NF3 (P-3) by the Bethe-Salpeter equation for an X-ray absorption spectrum (on r2SCAN's bands) → Bethe–Salpeter F 1s photoabsorption cross section at the lowest-energy peak 4.81 Mb